According to SevenNet-l3i5 (machine-learned potential), Sn2ZrBa3O9 (No. 123) has a bulk modulus of 143 GPa.
According to PBE+D3(BJ), PdSO (No. 160) (remark: without LO-TO splitting) has an ω_max(Γ) of 448 cm⁻¹.
According to LDA, GeSi5N8 (No. 82) (under uniaxial strain of -0.75% in the [110] direction) has a volume of 9.7 Å³/atom.
At the r²SCAN level, ZrHfSr2O6 (No. 225) shows a ρ of 6.363 g/cc, a mean nearest-neighbour distance of 2.233 Å, a cell parameter a of 8.265 Å and an average distance from the Zr site to its 6 nearest neighbors of 2.073 Å.
At the r²SCAN level, WO2 (No. 136) (constrained to the HfO2 lattice) shows a theoretical E_gap of 0.00 eV.
According to PBE+D3(BJ), AlBP2 (No. 164) (under 0.5 GPa) has a cell parameter a of 3.246 Å, a lattice parameter c of 12.45 Å, a ρ of 2.916 g/cc, a mean nearest-neighbour distance of 2.108 Å, a minimum distance from B to its nearest neighbors of 1.930 Å and a first-shell B bond distance (max.) of 1.930 Å.
At the PBEsol level, δ-H4NBr shows a theoretical smallest direct gap of 4.254 eV.
According to PBEsol+D3(BJ)-ATM, ReMoS4 (No. 187) has a formation energy from the elements of -0.78 eV per atom.